First-principles data

LDA run on a 5-layer stack of WS2 in AbA CaC BcB CaC AbA stacking, sites lettered from the bottom, anions in capitals (remark: not checked against measurements) finished: vdW gap d_vdW between layers 1 and 2 from the bottom (atomic plane to atomic plane) = 2.937 angstrom, vdW gap d_vdW between layers 2 and 3 from the bottom (atomic plane to atomic plane) = 2.944 angstrom, vdW gap d_vdW between layers 3 and 4 from the bottom (atomic plane to atomic plane) = 2.944 angstrom, vdW gap d_vdW between layers 4 and 5 from the bottom (atomic plane to atomic plane) = 2.937 angstrom